Rh3Cu6In2Sn in C2/m by HISS -> theoretical electronic band gap 0.00 eV